Simulation summary

At the PBEsol+DMFT level, the (110) surface of CrRh4 (I4/m) (8.4 Å film) shows a largest local d moment surviving at long times in the paramagnet of 1.554 μB, a largest unscreened (instantaneous) d-shell local moment of 2.622 μB and a ratio of the quasiparticle effective mass to the band mass of 1.748.

According to hybrid DFT (HSE06), the neutral Cu interstitial (Cu_i) in ordered YSc0.75In0.25N2 (R3m, No. 160) (48-atom cell, μi = μi(pure element)) (remark: doubtful: it includes the strain energy of another functional's geometry) has a defect formation energy of 4.19 eV.

At the hybrid DFT (HSE06) level, Ba-site Y (Y_Ba) in Ba2LaTaO6 (R-3, No. 148) (7.14% Y substitution) shows a calculated max. energy gap near EF of 5.187 eV and a calculated occupied-unoccupied gap of 0.000 eV.

At the DFT (r2SCAN) level, the ordered Cd0.25Zn0.75Te(11-20) surface (R3m, No. 160) (4.4 Å slab) shows an ionization energy of 5.64 eV.

According to DFT-PBEsol, UPt (R-3m, No. 166) has a calculated electronic band gap of 0.00 eV. As measured, UPt (phase not stated) has a band gap of 0 eV (a metal, no gap).

At the DFT-PBEsol level, a slab model of the (10-10) surface of La3Bi2Se (film thickness ~12 Å, plane indexed on the ordered lattice, As replacing the outermost Bi atoms) shows an avg. NN distance rNN of 2.969 Å, a thickness d from the bottommost to the topmost atom of 9.748 Å and a distance from a substituent to the closest unsubstituted atom of the slab of 2.834 Å.

According to DFT (LDA), a neutral vacant Al site (Va_Al) (site 1 of 5) in ordered Ga0.5Al2.5N2P (P3m1, No. 156) (36-atom cell, μi = μi(pure element)) (remark: doubtful: it includes the strain energy of another functional's geometry) has a defect formation energy of 4.51 eV.

According to hybrid DFT (HSE06), the anticotunnite Li2O(010) surface (4.6 Å slab) has an electron affinity (EA) of 1.04 eV.

At the DFT (LDA) level, a neutral S vacancy (site 1 of 2) in VS2N3Br2 (P-1) (32-atom cell) (remark: doubtful: the moment doesn't fit the electron count, so bands are partly filled on this k-mesh) shows a total spin magnetic moment of the cell of 1.472 μB and a maximum site-projected spin moment of 0.979 μB.

According to SevenNet-0 (machine-learned potential), Mo substituting for Ti in L12 TiAl3 (Pm-3m) (1 in 8) has a ΔE_sub of 0.68 eV.

According to DFT (LDA), a neutral Cu-on-Ni antisite (Cu_Ni) in YNiCuSi2 (I-4m2, No. 119) (supercell of 25 atoms) has a mean density of states in a window of roughly ±0.4 eV centred on EF of 0.363 states/eV per atom.

According to DFT (r2SCAN), Ta substituting for Ti in TiV7 (R-3m) (1 in 4) (remark: doubtful: it includes the strain energy of another functional's geometry) has a ΔE_sub of -0.13 eV.

At the hybrid DFT (HSE06) level, the Ta3W5(110) surface (P4/mmm, No. 123) (6.8 Å slab) shows a calculated electronic band gap of 0.00 eV.

At the DFT-PBEsol level, Zr2MoSi6 (C222, No. 21) shows a Debye temperature from elastic constants of 628.8 K.

At the optPBE-vdW level, Pd-site Ag (Ag_Pd) (14-fold site) in Pd3Si (I-4, No. 82) (4.17% Ag substitution) shows a mean density of states in a window of roughly ±0.4 eV centred on EF of 0.421 states/eV per atom.

At the DFT (r2SCAN) level, Si-site Sb (Sb_Si) (4-fold site) in Zr2NiSi2 (C2/m, No. 12) (1 out of 12) shows a ΔE_sub of 1.17 eV.